DFT results

r²SCAN gives GdZnI5 (C2/c) a volume per atom of 45.1 A^3/atom.